Computed values

1. AgMg<sub>2</sub>Pd (#225): GGA-PBEsol ρ 6.59 g cm⁻³, DOS at the Fermi level 0.33 per eV per atom
2. Br<sub>6</sub>CdSn<sub>2</sub> (#12): r2SCAN meta-GGA high-frequency dielectric constant 5.25
3. TiCu4Ag (F-43m): r2SCAN meta-GGA ρ 8.62 g cm⁻³, decomposition energy ΔE<sub>d</sub> (compound minus competing phases) 42 meV/atom, cohesive energy E<sub>c</sub> 3.89 eV/atom, DOS at the Fermi level 0.82 per eV per atom
4. AsBe<sub>2</sub>Li<sub>2</sub>Sb (#156): r2SCAN meta-GGA ρ 4.17 g cm⁻³, decomposition energy ΔE<sub>d</sub> (compound minus competing phases) 51 meV/atom, cohesive energy E<sub>c</sub> 3.11 eV/atom
5. AlLiCs$_{2}$Cl$_{6}$ (#225): HSE06 hybrid DFT computed min. direct gap 5.35 eV, ρ 3.26 g cm⁻³
6. Ba<sub>2</sub>Pd<sub>4</sub>SSb<sub>2</sub> (#164): r²SCAN, from the optical spectrum intraband plasma frequency 3.44 eV
7. Nb<sub>2</sub>ORb<sub>2</sub>Se<sub>5</sub> (#4): r²SCAN+rVV10, at 0 K, by one route spontaneous electric polarisation (P<sub>s</sub>) 27.5 μC/cm²
8. MoNiSi (#63): r²SCAN, for the best-conducting or the mean polarisation (remark: above a zero of ε1 at 0.64 eV that is too damped to count) energy of the first plasmon for the polarisation of highest conductivity or averaged over polarisations 22.40 eV
9. Ca<sub>2</sub>O<sub>6</sub>ScV (#146): r2SCAN meta-GGA E<sub>form</sub> -3.22 eV/atom
10. C<sub>2</sub>LuTa (#123): r²SCAN+rVV10 computed band gap E<sub>g</sub> 0.00 eV
11. H<sub>2</sub>Pt<sub>4</sub>Si (#123): r2SCAN meta-GGA net magnetization 0.00 Bohr magnetons per atom
12. L10 InMg: phonons alone in r²SCAN, at 300 K r2SCAN electron mean free path at 300 K 15.8 nm
13. KNaTe (Pnma): a learned potential, quasi-harmonic to first order, on a structure that the potential relaxed and DFT didn't α<sub>L</sub> (directional avg., 300 K, ML potential) 29.3 ×10⁻⁶ K⁻¹, thermodynamic Grüneisen parameter at 300 K computed with a machine-learned interatomic potential 1.42, thermal pressure coefficient at 300 K from a machine-learning potential 1.73 MPa/K, α<sub>a</sub>(300 K) from a machine-learned interatomic potential 30.2 ×10⁻⁶ K⁻¹, linear thermal expansion coefficient along the b axis at 300 K from a machine-learned potential 38.1 ×10⁻⁶ K⁻¹, MLIP-predicted c-axis CTE at 300 K 19.5 ×10⁻⁶ K⁻¹
14. CaOSb<sub>2</sub>Sr<sub>3</sub> (#71): r2SCAN meta-GGA computed band gap E<sub>g</sub> 1.15 eV
15. OsPTi (#189): r2SCAN meta-GGA ρ 10.77 g cm⁻³, decomposition energy ΔE<sub>d</sub> (compound minus competing phases) 19 meV/atom, cohesive energy E<sub>c</sub> 6.31 eV/atom, DOS at the Fermi level 0.80 per eV per atom
16. BeGa<sub>2</sub>Te<sub>4</sub> (#82): G₀W₀@r²SCAN (with r²SCAN's spin-orbit coupling added) computed minimum direct band gap (G0W0+SOC) 1.90 eV, computed difference between the direct and fundamental band gaps (G0W0+SOC) 0.28 eV
17. S<sub>2</sub>SrTl<sub>2</sub> (#166): r2SCAN meta-GGA m<sub>h</sub>* along the heaviest direction 0.60 m₀, VB1–VB2 splitting at the VBM 1.35 eV, minimum interband spacing to the next-higher band over near-edge electron states 0.17 eV, minimum VB1–VB2 splitting over states near the VBM 1.25 eV, avg. in-plane m<sub>h</sub>* from r2SCAN 0.60 m₀
18. double perovskite Ba<sub>2</sub>O<sub>6</sub>ScTa: r²SCAN+rVV10 ρ 7.16 g cm⁻³, cohesive energy E<sub>c</sub> 6.98 eV/atom
19. BrH<sub>2</sub>Li<sub>2</sub>N (#6): HSE06+D3 computed min. direct gap 5.50 eV, ρ 2.56 g cm⁻³
20. C<sub>4</sub>CoLiSc<sub>2</sub> (#71): r2SCAN meta-GGA computed band gap E<sub>g</sub> 0.00 eV
21. AlNaS<sub>6</sub>Si<sub>2</sub> (#9): r2SCAN meta-GGA decomposition energy ΔE<sub>d</sub> (compound minus competing phases) 4 meV/atom
22. BrISi<sub>6</sub> (#10): G₀W₀@r²SCAN (with r²SCAN's spin-orbit coupling added) computed minimum direct band gap (G0W0+SOC) 1.57 eV, computed difference between the direct and fundamental band gaps (G0W0+SOC) 0.00 eV
23. F<sub>2</sub>OTi (#187): r2SCAN meta-GGA E<sub>form</sub> -3.53 eV/atom
24. BaPt2Al2 (I4/mmm): r2SCAN meta-GGA α<sub>sol</sub> (flat surface) 33 %, plasmonic quality factor −ε<sub>1</sub>/ε<sub>2</sub> at 633 nm 1.03, reflectance R at λ = 633 nm 73 %, light transmittance τ<sub>v</sub> of a layer of thickness 10 nm under daylight illumination 33 %, reflectance difference between polarizations at 633 nm 10 points, average interband ε<sub>2</sub> from 800 to 2500 nm 33.8
25. KNO (#15): HSE06 hybrid DFT computed band gap E<sub>g</sub> 4.91 eV
26. F<sub>4</sub>InNbO (#5): r²SCAN+rVV10 E<sub>form</sub> -2.87 eV/atom
27. ζ-N<sub>3</sub>Ti<sub>4</sub>: r2SCAN meta-GGA E<sub>form</sub> -1.75 eV/atom
28. Ca<sub>2</sub>H<sub>5</sub>Rh<sub>2</sub> (#123): r2SCAN meta-GGA r2SCAN-calculated λ × mean-squared phonon energy 1807 meV², ω<sub>log</sub> (r2SCAN) 53.3 meV, μ₀H_c(0 K) 0 mT
29. CdP2 (I4122): r²SCAN+rVV10 average electron effective mass 0.31 m₀
30. AcGe (#63): r2SCAN meta-GGA E<sub>form</sub> -0.79 eV/atom
31. Ga<sub>5</sub>K<sub>4</sub>Mg (#44): r2SCAN meta-GGA net transport spin polarization along the majority-spin direction 0.0 %, minimum plasma energy ħω_p over all directions 1.00 eV, ħω_p (largest principal component) 1.93 eV, ρλ product 62.3 10⁻¹⁶ Ω m², product of bulk resistivity and mean free path along the most favourable axis 34.8 10⁻¹⁶ Ω m², (ρλ)_max (worst axis) 124.1 10⁻¹⁶ Ω m²
32. MoP<sub>4</sub>Si<sub>2</sub> (#194): r²SCAN+rVV10 net magnetization 0.00 Bohr magnetons per atom